DFT results

[PBE0-D3(BJ)//ωB97X-D3(BJ)] reaction SeHCl(g) → SeH(g) + Cl(g) (remark: not checked against measurements): bond dissociation energy at 0 K = 2.55 eV
[B2GP-PLYP-D3(BJ)//ωB97X-D3(BJ)] gas-phase dissociation WCp(CO)2 → WCp(CO) + CO (remark: not checked against measurements; a ground state's spin is unsure): bond dissociation energy at 0 K = 2.72 eV